[LDA] CuNiLa2C [P4/mmm], on the lattice of La2NiZnC: net magnetic moment μ = 0.00 Bohr magnetons per atom
[HSE12] KC2S2 [I4/mmm]: calculated band gap E_g = 2.52 eV
[TPSS] Rh2SrP2 [I4/mmm], on the lattice of BaRh2P2: mean density of states in a window of roughly ±0.2 eV centred on E_F = 0.564 states/eV per atom
[PBEsol] AgLa3Mg2 [P4/mmm]: enthalpy of formation = -0.13 eV per atom
[PET-OMAD-S (machine-learned potential)] rhombohedral perovskite AlBiO3: VRH shear modulus G = 74.91 GPa, isotropic Young's modulus in the Voigt–Reuss–Hill (VRH) scheme = 190.1 GPa, C11 = 296.6 GPa, C12 = 119.0 GPa, C13 = 49.39 GPa, C33 = 230.7 GPa
[PBEsol] InCd2CuSe4 [Cm]: enthalpy of formation = -0.46 eV per atom
[r2SCAN+D3(BJ)] tungsten sulfoselenide [P-6m2], 2 + 2 superlattice (remark: doubtful: two programs disagree under rVV10): lattice thermal conductivity in the c direction at 300 K = 1.776 W/mK
[PBEsol] calcium metaniobate [C2/m]: effective mass of electrons = 1.17 m0
[r²SCAN] ordered Zn0.25Hg0.75Te [R3m], on the lattice of CdHg3Te4: calculated band gap E_g = 0.00 eV
[r2SCAN+D3(BJ)-ATM] AuSrO2 [C2/m]: enthalpy of formation = -1.72 eV per atom
[PBEsol] tungsten semicarbide [R-3m]: mean density of states in a window of roughly ±0.2 eV centred on E_F = 0.442 states/eV per atom, average v_F = 6.297 10⁵ m/s, direction-averaged Drude plasma frequency = 6.449 eV, ħω_p,ab = 6.843 eV, intraband plasma frequency ω_p (E ∥ c) = 5.578 eV, orientationally averaged ρλ figure of merit = 8.414 10⁻¹⁶ Ω m²
[M06-SX] AlSc2YN4 [R-3m], -0.8% biaxial strain in the (10-10) plane: calculated E_g (direct) = 2.623 eV
[r²SCAN] YHfNO2 [I212121]: effective mass of electrons = 0.57 m0
[LAK] Mg4CsP2As [P4/mmm]: calculated band gap E_g = 1.90 eV
[rev-vdW-DF2] GaBNAs [P-6m2], -0.5% biaxial strain in the (0001) plane: ΔE vs. the undeformed cell = 1.473 meV/atom, mean biaxial stress (tension positive) = -2.568 GPa
[r²SCAN] BiCdInBr4Cl2 [C2]: effective mass of electrons = 0.92 m0
[SCAN] CuWNi2 [P4/mmm]: mean density of states in a window of roughly ±0.2 eV centred on E_F = 0.534 states/eV per atom, average v_F = 4.337 10⁵ m/s
[LDA] MgZn3Se4 [P-43m]: enthalpy of formation = -0.80 eV per atom
[PBEsol] GaZnTiLi [Pmmm]: ν_VRH = 0.264, polycrystalline longitudinal sound velocity = 5.304 km/s, speed of sound (shear waves, polycrystal) = 3.002 km/s, Debye temperature (elastic) = 405.4 K
[HSE06] NbLaBa2O6 [C2/m], +2% uniaxial strain along [100]: calculated E_g (direct) = 4.670 eV, ΔE vs. the undeformed cell = 3.072 meV/atom, uniaxial stress σ (positive in tension) = 3.025 GPa
[HISS] Zn3Pd2 [R-3m]: calculated band gap E_g = 0.00 eV
[r²SCAN] ZnHg2CdTe4 [P-4m2]: enthalpy of formation = -0.37 eV per atom
[r²SCAN] ordered Ba0.25Sr0.75O [Pm-3m] (remark: without LO-TO splitting): highest Γ-point phonon frequency = 301 cm⁻¹
[r²SCAN] Pd2ZrAg [P4/mmm]: mean density of states in a window of roughly ±0.2 eV centred on E_F = 0.329 states/eV per atom, average v_F = 6.048 10⁵ m/s